Calculated properties

| Crystal | Symmetry | Case | Method | Result |
|---|---|---|---|---|
| Au2Zn3 | P-3m1 | (10-10) surface, 11.1 Å film | DFT (r2SCAN) | mean distance to the nearest neighbour 2.554 Å; distance between the film's outermost nuclei 9.688 Å; shortest distance between two atoms 2.521 Å |
| LiZrRhSn | F-43m | (110) slab, 6.8 Å film | DFT (r2SCAN) | mean distance to the nearest neighbour 2.673 Å; distance between the film's outermost nuclei 7.248 Å; shortest distance between two atoms 2.634 Å |
| MoReS3Te | Pm | 2D sheet, 2 layers | r2SCAN+D3(BJ) | mean distance to the nearest neighbour 2.434 Å; height between the outermost atoms 10.01 Å; mean spacing of the layers 6.457 Å |
| LaRuCoB2 | I-4m2 | (100) slab, 7.5 Å film | DFT (r2SCAN) | mean distance to the nearest neighbour 2.147 Å; distance between the film's outermost nuclei 5.819 Å; shortest distance between two atoms 1.911 Å |